Calculated properties

[rev-vdW-DF2] CCCHCCF adsorbed on Al/Cu-terminated θ-CuAl2(101): net Bader charge on the adsorbate = -2.76 e, work function change on adsorption (one adsorbate per 1.41 nm²) = 0.11 eV, highest harmonic wavenumber of the adsorbate = 3038 cm-1
[rev-vdW-DF2] SiH3Cl adsorbed on Si-terminated PtSi(011) (axes b < a < c) precovered with 6.3 Cl per nm², 1.58 nm² cell: net Bader charge on the adsorbate = -0.01 e, work function change on adsorption = 0.12 eV, highest harmonic wavenumber of the adsorbate = 2196 cm-1
[rev-vdW-DF2] Ir(cyclo[CCHCHCHCH]) adsorbed on Si-terminated IrSi(011) (axes b < a < c) precovered with 15.3 Si per nm², in-plane cell area 1.57 nm² (remark: an adsorbed state may be short-lived; the layer is metastable): net Bader charge on the adsorbate = -1.95 e, work function change on adsorption = -0.48 eV, highest harmonic wavenumber of the adsorbate = 3155 cm-1
[rev-vdW-DF2] adsorbed hydrogen atom on a molybdenum (110) surface already bearing 2.3 acetylacetonate groups per square nanometer, 1.75 nm² cell, acac: acetylacetonate (remark: the layer has a lower arrangement that the search missed): net Bader charge on the adsorbate = -0.44 e, work function change on adsorption = -0.06 eV, highest harmonic wavenumber of the adsorbate = 1339 cm-1
[rev-vdW-DF2] SiH₂I adsorbed on Ni/Si-terminated NiSi(111) precovered with 1.9 (EtCp) per nm², in-plane cell area 1.54 nm²: net Bader charge on the adsorbate = -0.21 e, work function change on adsorption = 0.30 eV, highest harmonic wavenumber of the adsorbate = 2133 cm-1
[rev-vdW-DF2] AlH3(N(CH3)3) adsorbed on Al-terminated Al3Ta(110) precovered with 8.6 CH3O per nm², in-plane cell area 1.4 nm² (remark: an adsorbed state may be short-lived; it may split as it lands; the layer has a lower arrangement that the search missed): net Bader charge on the adsorbate = 0.02 e, work function change on adsorption = -0.53 eV, highest harmonic wavenumber of the adsorbate = 3056 cm-1
[rev-vdW-DF2] SiH3 adsorbed on Si-terminated C54-TiSi2(111) precovered with 3.9 (Cp) per nm², in-plane cell area 1.82 nm² (remark: the surface itself rearranges; the layer has a lower arrangement that the search missed): net Bader charge on the adsorbate = -0.58 e, work function change on adsorption = -0.03 eV, highest harmonic wavenumber of the adsorbate = 2132 cm-1
[rev-vdW-DF2] C2H5 adsorbed on Rh(111) precovered with 3.0 PF3 per nm², 1.01 nm² cell: net Bader charge on the adsorbate = -0.04 e, work function change on adsorption = -0.24 eV, highest harmonic wavenumber of the adsorbate = 2983 cm-1
[rev-vdW-DF2] NH2N adsorbed on Pt(111): net Bader charge on the adsorbate = -0.23 e, work function change on adsorption (one adsorbate per 1.29 nm²) = -0.69 eV, highest harmonic wavenumber of the adsorbate = 3457 cm-1
[rev-vdW-DF2] BH3 adsorbed on Ru(0001) precovered with 6.9 Cl per nm², 1.02 nm² cell: net Bader charge on the adsorbate = -0.20 e, work function change on adsorption = 0.07 eV, highest harmonic wavenumber of the adsorbate = 2507 cm-1
[r²SCAN+rVV10] BF₃ adsorbed on chlorinated rutile TiO₂(110) with 2.6 terminal and 2.6 bridging Cl per nm², associative (non-dissociative) adsorption at 0.87 nm⁻²: net Bader charge on the adsorbate = 0.01 e, vacuum level shift on adsorption = 0.21 eV
[rev-vdW-DF2] CoCl2 adsorbed on Co/Si-terminated CoSi(100) precovered with 5.1 I per nm², 1.17 nm² cell (remark: the layer rearranges into a higher form than its reference, and a lower one may exist; the search may have missed a lower arrangement of the layer): net Bader charge on the adsorbate = -0.70 e, work function change on adsorption = 0.12 eV, highest harmonic wavenumber of the adsorbate = 303 cm-1
[rev-vdW-DF2] (CH₃)₃CNH₂ adsorbed on CH₂CHCH₂-precovered Ir(111) with 2.9 CH₂CHCH₂ per nm², in-plane cell area 1.03 nm²: net Bader charge on the adsorbate = 0.20 e, work function change on adsorption = -0.31 eV, highest harmonic wavenumber of the adsorbate = 3370 cm-1
[r²SCAN+rVV10] SiMe2(NMe2)2 adsorbed on θ-TaN(0001), with a full layer of NH in the places of the next N, associative (non-dissociative) adsorption at 1.12 nm⁻² (remark: an idealized termination): net Bader charge on the adsorbate = -0.01 e, work function change on adsorption = -0.13 eV
[rev-vdW-DF2] CH₂CHCH₂ adsorbed on Ni-terminated δ-Ni₂Si(100) (axes b < a < c) precovered with 13.4 Si per nm², in-plane cell area 1.05 nm²: net Bader charge on the adsorbate = -1.75 e, work function change on adsorption = -0.48 eV, highest harmonic wavenumber of the adsorbate = 2975 cm-1
[rev-vdW-DF2] surface-bound CHCHCC on aluminum-terminated Ni₂Al₃(10-11): net Bader charge on the adsorbate = -3.83 e, work function change on adsorption (one adsorbate per 1.21 nm²) = 0.22 eV, highest harmonic wavenumber of the adsorbate = 2962 cm-1